Formula; System; Theory; Remark; Depth of the projectile at t = 0.4 fs [angstrom]; Depth of the projectile at t = 2.2 fs [angstrom]; Depth of the projectile at t = 4.1 fs [angstrom]; Depth of the projectile at t = 6 fs [angstrom]; Depth of the projectile at t = 8 fs [angstrom]; Depth of the projectile at t = 10.4 fs [angstrom]
uncovered W(100) substrate; one impact of a neutral 25 eV He atom, normal impact, in-plane distance from the aim point 0.93 Å for outermost-layer W and 1.44 Å for W at depth 1.5 Å, sample at 0 K, depths referenced to the topmost host atom, negative outward; r²SCAN molecular dynamics; one trajectory, not a mean; -3.37; -2.72; -2.07; -1.42; -0.78; -0.25